Computed values

Rh(acac)(CO)2* = Rh(CO)2* + acac* on Rh(211) (Al precoverage 5.6 nm⁻²), 1.78 nm² cell, acac: acetylacetonate / r²SCAN+rVV10//rev-vdW-DF2 (remark: the same calculation in rev-vdW-DF2 missed its lab check on clean surfaces' barriers; the barrier may be too high, as the path starts above the reactants' lowest state; the slab's lower magnetic state isn't used; further bonds break past the saddle) / transition-state energy relative to the gas-phase reactant: -4.19 eV
MoOF4* → MoOF3* + F* on Mo(110) precovered with 7.1 CH3/nm², in-plane cell area 1.12 nm² / r²SCAN+rVV10//rev-vdW-DF2 (remark: the same calculation in rev-vdW-DF2 missed its lab check on clean surfaces' barriers; the barrier may be too high, as the path starts above the reactants' lowest state; the layer rearranges into a higher form than its reference, and a lower one may exist; any barrier to entering the layer is left out) / transition-state energy relative to the gas-phase reactant: -2.08 eV
reaction TiCpCl3* → TiCpCl2* + Cl* on Si-terminated C54-TiSi2(111) precovered with 7.3 CH3 per nm², in-plane cell area 1.36 nm² / optB88-vdW//rev-vdW-DF2 (remark: the same calculation in rev-vdW-DF2 missed its lab check on clean surfaces' barriers; the barrier may be too high, as the path starts above the reactants' lowest state; the surface itself rearranges; counts from the reactant's rearranged layer; the top may be too high, as its layer is in a higher form than the reactant's; may include a further rebuilding of the surface) / transition-state energy relative to the gas-phase reactant: 0.38 eV
reaction Ru(Me-amd)2(CO)2* → Ru(Me-amd)(CO)2* + Me-amd* on Ru(0001) precovered with 15.7 Zn per nm², 1.59 nm² cell, Me-amd: N,N'-dimethylacetamidinate / RPBE//rev-vdW-DF2 (remark: DFT didn't follow the whole path) / transition-state energy relative to the gas-phase reactant: 1.84 eV
step Ir(acac)3* → Ir(acac)2* + acac* on the (111) face of iridium precovered by 3.1 C2H5 adsorbates per nm², 1.61 nm² cell, acac: acetylacetonate / rev-vdW-DF2 (remark: this method missed its lab check on clean surfaces' barriers; any barrier to entering the layer is left out; DFT didn't follow the whole path) / transition-state energy relative to the gas-phase reactant: 0.21 eV
I loss from MoI4* to give MoI3* and I* on the Si-terminated (112) facet of tetragonal-phase MoSi2 already carrying 7.3 H adatoms per nm², in-plane cell area 1.24 nm² / optB88-vdW//rev-vdW-DF2 (remark: the same calculation in rev-vdW-DF2 missed its lab check on clean surfaces' barriers; the surface itself rearranges; the layer rearranges into a higher form than its reference, and a lower one may exist) / transition-state energy relative to the gas-phase reactant: -1.88 eV